Al$_2$Np$_2$O$_5$ (P4/mmm, tetragonal); r2SCAN; distance to the next valence band of its spin: 0.22 eV
RbCeSiS4 (P21); r2SCAN+rVV10; distance to the next valence band of its spin: 0.00 eV; distance to the valence top of the other spin: 1.54 eV
AmCu$_2$O$_{10}$P$_2$ (C2/m, monoclinic); r2SCAN; distance to the next valence band of its spin: 0.04 eV
Cu$_2$O$_5$Y$_2$ (Pna2$_1$, orthorhombic); r2SCAN; distance to the next valence band of its spin: 0.00 eV
Tl4La3CeS8 (R-3m); r2SCAN+rVV10; distance to the next valence band of its spin: 1.03 eV; distance to the valence top of the other spin: 1.02 eV
InO$_6$PuRb$_2$ (Fm-3m, cubic); r2SCAN; distance to the next valence band of its spin: 0.00 eV
NpO$_5$Ta (C2/c, monoclinic); r2SCAN; distance to the next valence band of its spin: 0.03 eV
Cu$_2$K$_2$NpSe$_4$ (C2/m, monoclinic); r2SCAN+rVV10; distance to the next valence band of its spin: 0.03 eV
HfIn$_2$MnO$_6$ (R3, rhombohedral); r2SCAN+U; distance to the next valence band of its spin: 0.00 eV
ZnNi2TeO6 (Pnnm); r2SCAN+U; distance to the next valence band of its spin: 0.00 eV
FeLuO$_3$Rb (Cmcm, orthorhombic); r2SCAN+U; distance to the next valence band of its spin: 0.37 eV
CrO$_3$V (P1, triclinic); r2SCAN+U; distance to the next valence band of its spin: 0.05 eV
FeMo$_6$Se$_8$ (P1, triclinic); r2SCAN; distance to the next valence band of its spin: 0.07 eV
Ag$_4$MnS$_6$Sb$_2$ (P2$_1$/c, monoclinic); r2SCAN; distance to the next valence band of its spin: 0.07 eV
MnGeO4 (Cmmm); r2SCAN+U; distance to the next valence band of its spin: 0.44 eV
Br$_4$InMnTl (P2$_1$/m, monoclinic); r2SCAN+U+rVV10; distance to the next valence band of its spin: 0.02 eV